We ran PBEsol on HSE06 geometries on the point defect Fe_Al in corundum (Al2O3) (charge -1, spin 2, about C1 symmetry, nucleus: Al with 6 O at 1.86 to 1.98 Å, 3.43 Å from the atom with the most spin) (remark: the isotropic part lacks core polarization) and found that its ²⁷Al isotropic hyperfine coupling constant is 2.72 MHz and its ²⁷Al anisotropic hyperfine constant b (A∥ = a + 2b) is 0.63 MHz.